First-principles data

Task: estimate the DFT-PBEsol result for KTiSSe (No. 25).
Answer: density of states within about 0.2 eV of the Fermi level 0.663 states/eV per atom, mean Fermi velocity 1.290 10⁵ m/s, spin polarisation near the Fermi level 78.19 % and largest spin moment on one atom 0.695 μB